{"compound": "gas-phase reaction cyclo[C(CH2CH3)CH2CH2CH2CH2CH] → cyclo[C(CHCH2)CH2CH2CH2CH2CH] + H2", "method": "RPBE//PBE0-D3(BJ)", "remark": "not checked against measurements", "reaction enthalpy at 298 K [kJ/mol]": 90.0}
{"compound": "gas-phase reaction PtF2 → PtF + F", "method": "optB88-vdW//PBE0-D3(BJ)", "remark": "not checked against measurements; spin-orbit coupling is treated only roughly", "reaction enthalpy at 298 K [kJ/mol]": 479.4}